Calculated properties

| crystal | case | functional | Bader charge of Ir (ground state) [e] | Bader charge of Ir (with the core hole, counting its charge) [e] |
|---|---|---|---|---|
| clean Ir(111) surface | surface Ir atom (bonded to 9 Ir, and to C of the adsorbate; 0.2 Å above the adsorbate-free surface's top heavy atom; one of 2 alike) beside intact adsorbed aniline, adsorbate coverage of 0.98 per nm² | r²SCAN on r²SCAN+rVV10 geometries | 0.04 | -0.12 |